Computed values

Crystal  Symmetry  Method  Heat of formation [eV/atom]
Rh2Al3  P-3m1  PET-OMAD-S (machine-learned potential)  -0.84